First-principles data

With rev-vdW-DF2, we obtain for the reaction PH* → H* + P* on Ni-terminated δ-Ni2Si(100) (axes b < a < c) (remark: not checked against measurements; the surface itself rearranges) a reaction energy (each species adsorbed separately) of -0.37 eV.

With r2SCAN, we obtain for a Ga atom (bonded to 4 O; 3.43 Å from the defect) at interstitial H (charge -1; as a hydroxyl; nearest metals Zn at 2.2 Å, Zn at 2.4 Å, In at 2.8 Å, Ga at 2.9 Å and Zn at 3.1 Å) in amorphous InGaZnO4 (remark: not checked against measurements; a learned potential made the glass; metals trap two of the electrons, and in HSE06 such forms are almost never as stable as charge +1; includes a lasting rearrangement of the glass; without the cell's charged background, about 0.2 eV higher per unit of positive charge; with the core hole its sign may differ) an initial-state Ga 1s binding-energy shift (relative to its element's mean in the defect-free film) of 0.34 eV and an initial-state Ga 1s binding-energy shift (relative to the same atom without the defect) of 0.26 eV.